| compound | space group | system | functional | density of states within about 0.4 eV of the Fermi energy [states/eV per atom] |
|---|---|---|---|---|
| PdNiZn5 | P4/mmm, tetragonal | point defect Au_{Zn} (14-fold site), 1 in 20 | HSE06 | 0.291 |